According to r2SCAN, a neutral Ni_i center in RuNi3Si8 in Fmmm (24-atom cell) has a N(E) within ~0.4 eV of EF of 0.213 states/eV per atom.

According to LAK, a Nb_W center in TiV4W in F-43m (1 in 4) has a N(E) within ~0.4 eV of EF of 1.497 states/eV per atom.

At the r2SCAN level, an Ir_Co center (next to 9 Co and 3 Mo) in MoRu6Co3 in P3m1 (16.7% Ir) shows a N(E) within ~0.4 eV of EF of 0.894 states/eV per atom, a spin polarization around the Fermi energy of -16.22 %, a total spin magnetic moment of the cell of 9.343 Bohr magnetons and a largest on-site spin moment of 1.941 Bohr magnetons.

According to r2SCAN+SOC, a neutral In_Bi center in CuIn2Bi2 in C2/c (30-atom cell) has a N(E) within ~0.4 eV of EF of 0.387 states/eV per atom.

According to r2SCAN+D3(BJ)-ATM, Mn5Si3-type Y5Si3 has a N(E) within ~0.4 eV of EF of 0.560 states/eV per atom.

According to PBEsol, a neutral Cu_Zn center in Cu2ZnGaTe4 in I-42m (32-atom cell) has a N(E) within ~0.4 eV of EF of 0.450 states/eV per atom.

According to rev-vdW-DF2, GeSiC in I41md has a N(E) within ~0.4 eV of EF of 0.136 states/eV per atom.

According to HSE06, a neutral As_Ga center (next to 1 As and 3 Sb) in In3Ga3AsSb5 in Cm (36-atom cell) has a N(E) within ~0.4 eV of EF of 0.061 states/eV per atom.